Calculated properties

Formula & Space group & System & Functional & Remark & Result \\
\hline
AlH(CH$_3$)$_2$Cl* + ScCl$_2$* → AlH(CH$_3$)Cl* + Sc(CH$_3$)Cl$_2$* on Al$_3$Sc(111) (Al/Sc termination) & - & - & optB88-vdW//rev-vdW-DF2 & this method puts whole depositions too far uphill & reaction energy relative to isolated adsorbed species, without coadsorbate interactions -0.01 eV \\
gas-phase dissociative attachment (e + P(OH)$_2$ → OH + P(OH)⁻) & - & - & PBE0-D3(BJ)//ωB97X-D3(BJ) & not checked against measurements & 0 K thermochemical threshold energy 3.46 eV \\
pristine rutile TiO$_2$(110) after adsorption of 7.8 HF/nm² & - & surface unit cell of 1.15 nm² & r2SCAN+rVV10 & a rebuilt layer, which a real surface needn't reach; sensitive to the slab's thickness & mean Bader charge of added H bonded to 1 O 0.68 e; d_H-O (avg.), added H bound to 1 O 1.021 Å \\
dissociative attachment process e + GeH$_3$Cl → H + GeH$_2$Cl⁻ in the gas phase & - & - & ωB97M-V//ωB97X-D3(BJ) & not checked against measurements & 0 K thermochemical threshold energy 1.14 eV \\
H diffusion from a deeper to a shallower site at Al/Ir-terminated IrAl(110) & - & 9.8 hydrogen adatoms per square nanometer (5 per cell), all left on the surface but the most weakly bound, which reaches its best buried site no deeper than 2.15 Å from its best site 2.15 to 4.3 Å down & BEEF-vdW on rescaled rev-vdW-DF2 geometries & not checked against measurements & overall classical barrier height (ZPE excluded) 0.25 eV \\
zincite (ZnO) & - & gold replacing zinc (Au$_{Zn}$), charge -1, atom: O with 3 Zn at 1.90 to 1.91 Å, 2.7 Å from the defect & r2SCAN & - & ground-state q$_{Bader}$(O) -1.25 e; change in O Bader charge relative to the perfect crystal 0.02 e \\
reaction Ru(PhEt)(chd)* → Ru(PhEt)* + chd* on Ru(10-15) & - & PhEt: ethylbenzene, chd: 1,3-cyclohexadiene & r2SCAN+rVV10//rev-vdW-DF2 & the same calculation in rev-vdW-DF2 missed its lab check; a bond is so stretched that an adsorbate may be little more than its pieces & reaction barrier measured from the adsorbed reactant 0.51 eV \\
amorphous HfO$_2$ surface with an OH density of 6.7 nm⁻² & - & reaction WF6 → WF5* + F*, 1.19 nm² surface unit cell, gas-phase pressure of 10 Pa & transition-state theory on r2SCAN+rVV10 & this method missed its lab check on sticking probabilities; a higher saddle may lie on the way; includes a rearrangement of the surface; one patch of a glass that a learned potential made; other bonds change too; the product can fall back, so it assumes a further step that takes 1 s & log10(net TOF / s⁻¹) at 150 °C, without competing reactions -3.7; log10(net TOF / s⁻¹) at 250 °C, without competing reactions -2.9; log10(net TOF / s⁻¹) at 350 °C, without competing reactions -2.3; log10(net TOF / s⁻¹) at 450 °C, without competing reactions -1.9 \\
free pair of neutral chlorine and technetium atoms & - & lowest-energy state found, with respect to the isolated atoms & scalar-relativistic Hartree-Fock & not checked against measurements & interatomic potential at 2 Å -1.535 eV \\
layered hexagonal (held flat) AlN with Y on 25% of the cation sites, with the dopants filling whole columns along c & - & stress-free, Al36Y12N48 cell & r2SCAN & not checked against measurements & unit-cell parameter a 3.440 Å; c-axis lattice constant 4.552 Å \\
the reaction HI* + O* → OH* + I* on Ni/Si-terminated NiSi(010) (axes b < a < c) & - & - & optB88-vdW//rev-vdW-DF2 & the same calculation in rev-vdW-DF2 missed its lab check; a lower minimum lies just before the saddle & activation energy relative to the separately adsorbed reactants 0.13 eV \\
clean Cu(111) & - & C atom (in CH3; bonded to 3 H, and to 3 Cu of the surface) of reacted ZnMe2 (split into CH3Zn (on Cu) and CH3 (on Cu)), coverage 1.14 × 10¹⁴ cm⁻² & r2SCAN+rVV10 & other products may be lower & C–H bond length 1.10 Å; shortest C(adsorbate)–Cu(surface) bond length 2.19 Å; longest C–Cu(surf) bond length 2.21 Å; Δz above the uppermost heavy atom of the adsorbate-free surface 1.7 Å \\
cleavage of the Ga–N bond by H$_3$PO$_4$ in water for the Ga(OH)$_2$(H$_2$O)-NHGa(OH)$_2$(H$_2$O) cluster model of GaN & - & explicit solvation by 3 further H2O, 1 mol dm⁻³ etchant, mechanism in which the metal first coordinates the new ligand & ωB97M-V/SMD//B3LYP-D4 & this method missed its lab check; the change with temperature is unreliable; the metal has fewer neighbors than in many solids, so may react far more easily than its film; the metal may hold too few waters; ωB97M-V's barriers on metals are below measured ones; forms with a further bridge, which can be much lower, were left out & Gibbs free energy barrier at 80 °C (largest rise from the reactants or any preceding minimum) 69.3 kJ mol⁻¹; log10 of the reaction rate per bond in 1/s from the Eyring equation at 80 °C with 1 M etchant 2.6; Gibbs free energy barrier at 160 °C (largest rise from the reactants or any preceding minimum) 69.3 kJ mol⁻¹; log10 of the reaction rate per bond in 1/s from the Eyring equation at 160 °C with 1 M etchant 4.6 \\
gaseous chlorosilane (SiH3Cl) & - & Si atom (bonded to 3 H and Cl), isolated gas-phase molecule & RPBE ΔSCF on r2SCAN+rVV10 geometries & - & Si 2p3/2 core ionization energy (vacuum-level reference, calibrated using one measured peak) 107.97 eV; E$_B$(Si 2p3/2) − E$_B$(Si 2p3/2 of Si bonded to 4 H in gas-phase SiH$_4$) 0.87 eV \\
amorphous InGaZnO$_4$ cooled from the melt at 270 K/ps & - & O atom (bonded to 1 In, 1 Ga and 2 Zn; 2.97 Å from the defect) at an O vacancy holding two H (charge 0; as two H on metals; the missing O was bonded to 1 In, 1 Ga and 2 Zn; nearest metals Ga at 1.9 Å, Zn at 2.1 Å, Zn at 3.1 Å, In at 3.3 Å and In at 3.4 Å) & r2SCAN & not checked against measurements; a learned potential made the glass; includes a lasting rearrangement of the glass; with the core hole its sign may differ & initial-state ΔBE(O 1s) vs. the O mean in the defect-free film -0.06 eV; change in the atom's initial-state O 1s binding energy on introducing the defect 0.06 eV \\
2H-WS2 & P63/mmc & interstitial Cr & HSE06 & a lower state may be missing; a charge may not be stable; a further charge may be stable; this method missed its lab check & q$_{max}$ (stable charge states) 2 e \\
NiSi$_2$P$_3$ & Imm2, #44 & r2SCAN-relaxed structure, a < c < b & LAK + Boltzmann transport with a constant mean free path & the same calculation in r2SCAN missed its lab check; so anisotropic that a polycrystal's value can lie far from the mean & ordinary R$_H$ at 295 K (H ∥ a, low-field limit, negative if electron-like) 55.2 ×10⁻¹⁰ m³/C; weak-field ordinary Hall coefficient at 295 K with the magnetic field along the b axis 7.52 ×10⁻¹⁰ m³/C; low-field ordinary R$_H$ (295 K, H ∥ c) 7.42 ×10⁻¹⁰ m³/C; 295 K ordinary Hall coeff. (low field, avg. over directions, − for electrons, + for holes) 23.4 ×10⁻¹⁰ m³/C \\
polar orthorhombic Pca2_1 phase of HfO$_2$ with 12.5% of its cations replaced by La clustered on neighbouring sites and 3.12% of its O sites vacant for charge compensation & - & unstressed Hf$_{28}$La$_4$O$_{62}$ supercell, single-domain, long axis labelled 1, positive 3 along the polarization relative to the fluorite parent phase & r2SCAN+rVV10 & not checked against measurements; the polar phase is strongly distorted; uncertain, as one strain is very soft; functionals disagree widely & d33 -1.8 pm/V \\
Σ99 (557)[1-10] symmetric tilt grain boundary in diamond-cubic Ge & - & - & r2SCAN & not checked against measurements; a lower structure may exist; may depend on the cell's size & separation work with plain, relaxed crystal surfaces as the final state 1.92 J/m2 \\
amorphous Al$_2$O$_3$ surface with an OH density of 7.2 nm⁻² & - & H2 adsorbed on a full inhibitor layer of methanesulfonic acid (bound by MeSO3H + OH* → CH3SO3* + H2O; 3.6 per nm²), 1.11 nm² surface unit cell, gas-phase pressure of 10 Pa & transition-state theory on HSE06-D3(BJ)//r2SCAN+rVV10 & r2SCAN+rVV10 missed its lab check on layers' densities and losses; one patch of a glass that a learned potential made; the reference surface relaxed to a lower form; the slab has a lower form & log₁₀ of the equilibrium fractional surface coverage of the undissociated molecule at 250 °C, reactions excluded -7.6 \\
polar o-phase of Hf$_{0.5}$Zr$_{0.5}$O$_2$ (Pca2₁) & - & film orientation (101), biaxial strain -2%, alloy model: one Hf$_{16}$Zr$_{16}$O$_{64}$ SQS, domain state: single, tensor axes: 1 = long axis, 3 = P direction from the fluorite reference & r2SCAN+rVV10 & not checked against measurements & elastic stiffness C$_{11}$ 436 GPa; elastic stiffness C$_{22}$ 394 GPa; elastic stiffness C$_{33}$ 391 GPa; elastic stiffness C$_{23}$ 137 GPa; elastic stiffness C$_{13}$ 133 GPa; elastic stiffness C$_{12}$ 185 GPa \\
gaseous MoCl3I & - & - & PBE0-D3(BJ)//ωB97X-D3(BJ) & the singlet is spin-contaminated, so the true gap may be twice this & S–T gap (E$_{singlet}$ − E$_{triplet}$) 34.6 kJ mol⁻¹ \\
HCl on clean Pt(111) & - & associative (non-dissociative) adsorption at 0.94 nm⁻² & r2SCAN+rVV10 & this method missed its lab check; at best metastable, as a reacted form is lower in r2SCAN+rVV10 & adsorption energy (negative if bound) -0.35 eV \\
CCHCHCHCCHC* → CHCCHCHCHC* + C* on Ir(111) & - & - & optB88-vdW//rev-vdW-DF2 & the same calculation in rev-vdW-DF2 missed its lab check & reaction barrier measured from the adsorbed reactant 1.57 eV \\